Compound	Symmetry	System	Functional	Remark	Energy of formation [eV]
SnMgN2	R3m	neutral antisite magnesium on the tin sublattice, 28-atom supercell, elemental reference states	SevenNet-l3i5 (machine-learned potential)	-	0.7
TiSiO4	P2	neutral vacant oxygen site (site 6 of 6), 36-atom supercell, elemental reference states	RPBE	doubtful: it includes the strain energy of another functional's geometry	4.9